Calculated properties

Compound & System & Method & Remark & ¹¹⁵In quadrupole coupling C_Q (eQV_zz/h) [MHz] & η (EFG) \\
\hline
amorphous InGaZnO4 of low density (4.75 g/cm³) & In atom (bonded to 6 O; 3.78 Å from the defect) at an O vacancy holding one H (charge +1; as H on metal; the missing O was bonded to 3 In; nearest metals In at 2.0 Å, In at 2.2 Å, In at 2.3 Å, Ga at 3.2 Å and Zn at 3.6 Å) & r2SCAN meta-GGA & such values missed their lab check, which had only other elements; a learned potential made the glass & -243 & 0.81 \\